Simulation summary

amorphous Al2O3 with 7.2 OH per 100 Å² of surface, reaction [C6H6N]* + Mo(C6H6)2 → [C6H6N]Mo(C6H6)* + C6H6 at a full inhibitor layer of aniline (bound by aniline + OH* → C6H6N* + H2O; 4.5 per nm²), 1.11 nm² slab cell, gas phase at 10 Pa / transition-state theory on rev-vdW-DF2//r²SCAN+rVV10 (remark: not checked against measurements; one patch of a glass that a learned potential made; the slab has a lower form; with estimated vibrations) / Arrhenius activation energy for desorption of the gaseous product at 250 °C: 0.22 eV / log10(k_des/s⁻¹) of the gaseous product at 250 °C: 13.0
amorphous SiO2 with 4.1 OH per 100 Å² of surface, reaction [C2H3O2]* + HfCp2Me2 → Me* + [C2H3O2]Hf(C5H5)2Me (HfCp2Me2 = bis(cyclopentadienyl)dimethylhafnium) at a full inhibitor layer of acetic acid (bound by AcOH + OH* → C2H3O2* + H2O; 3.4 per nm²), 1.45 nm² slab cell, gas phase at 10 Pa / transition-state theory on rev-vdW-DF2//r²SCAN+rVV10 (remark: not checked against measurements; one patch of a glass that a learned potential made; the separated products may be too high; the slab has a lower form; with estimated vibrations) / Arrhenius activation energy for desorption of the gaseous product at 250 °C: 0.64 eV / log10(k_des/s⁻¹) of the gaseous product at 250 °C: 12.9
amorphous Si3N4 with 4.3 NH2 and 4.3 NH per nm², reaction N-H* + MoCp2H2 → N-MoH2(C5H5)* + CpH (MoCp2H2 = bis(cyclopentadienyl)dihydridomolybdenum), 1.16 nm² cell, gas at 10 Pa / transition-state theory on r²SCAN+rVV10 (remark: not checked against measurements; its edge-sharing tetrahedra may be unusually reactive; one patch of a glass that a learned potential made; the slab has a lower form) / Arrhenius activation energy for desorption of the gaseous product at 250 °C: 1.08 eV / lg(A/s⁻¹), desorption of the gaseous product, T = 250 °C: 18.8 / log10(k_des/s⁻¹) of the gaseous product at 250 °C: 8.4
hydroxylated monoclinic ZrO2(-111), with 4.5 bridging OH per nm², reaction C4H12NOSi* + H2O → C4H13NOSi + OH* at a full inhibitor layer of bis(dimethylamino)dimethylsilane (bound by SiMe2(NMe2)2 + H* → SiC4H12N* + C2H7N; 2.3 per nm²), 1.33 nm² cell, gas at 10 Pa / transition-state theory on rev-vdW-DF2//r²SCAN+rVV10 (remark: r2SCAN+rVV10 missed its lab check on layers' densities and losses) / Arrhenius activation energy for desorption of the gaseous product at 250 °C: 1.14 eV / log10(k_des/s⁻¹) of the gaseous product at 250 °C: 6.9
bare Cu(111) slab, reaction C5HF6O2* + H2 → Hhfac + H* at a full inhibitor layer of hexafluoroacetylacetone (enol) (bound by Hhfac → C5HO2F6* + ½ H2; 2.7 per nm²), 1.48 nm² slab cell, gas phase at 10 Pa / transition-state theory on rev-vdW-DF2//r²SCAN+rVV10 (remark: r2SCAN+rVV10 missed its lab check on layers' densities and losses) / Arrhenius activation energy for desorption of the gaseous product at 250 °C: 0.52 eV / log10(k_des/s⁻¹) of the gaseous product at 250 °C: 12.5
amorphous HfO2 with 6.7 F per nm², reaction F* + BuSH → SBu* + HF (BuSH = butanethiol), 1.19 nm² cell, gas at 10 Pa / transition-state theory on HSE06-D3(BJ)//r²SCAN+rVV10 (remark: not checked against measurements; one patch of a glass that a learned potential made; other bonds change too; the slab has a lower form) / Arrhenius activation energy for desorption of the gaseous product at 250 °C: 1.01 eV / log10(k_des/s⁻¹) of the gaseous product at 250 °C: 6.4
amorphous TiO2 with 4.1 OH per 100 Å² of surface, reaction O-H* + Hf(OiPr)4 → O-Hf(OiPr)3* + iPrOH (Hf(OiPr)4 = tetraisopropoxohafnium), 1.46 nm² slab cell, gas phase at 10 Pa / transition-state theory on optB88-vdW//r²SCAN+rVV10 (remark: not checked against measurements; includes a surface proton's move; one patch of a glass that a learned potential made; the path is probably at a poor site) / Arrhenius activation energy for desorption of the gaseous product at 250 °C: 0.99 eV / log10(k_des/s⁻¹) of the gaseous product at 250 °C: 8.3
amorphous Ta2O5 with 4.7 OH per 100 Å² of surface, reaction [C4H9S]* + MoO2Cl2 → Cl* + [C4H9S]MoO2Cl at a full inhibitor layer of butanethiol (bound by BuSH + OH* → C4H9S* + H2O; 3.1 per nm²), 1.27 nm² slab cell, gas phase at 10 Pa / transition-state theory on ωB97M-V//r²SCAN+rVV10 (remark: not checked against measurements; one patch of a glass that a learned potential made; the slab has a lower form; with estimated vibrations) / Arrhenius activation energy for desorption of the gaseous product at 400 °C: 1.19 eV / log10(k_des/s⁻¹) of the gaseous product at 400 °C: 11.5